DFT results

crystal; space group; theory; remark; energy of mixing from TaPtSi and TaNiSi in the F-43m structure [meV/atom]
Ta4NiPt3Si4; P-43m, #215; LDA; doubtful: it includes the strain energy of another functional's geometry; -18.01
Ta2NiPtSi2; P-4m2; r²SCAN; doubtful: the cell and its end members may not have kept one structure; -15.27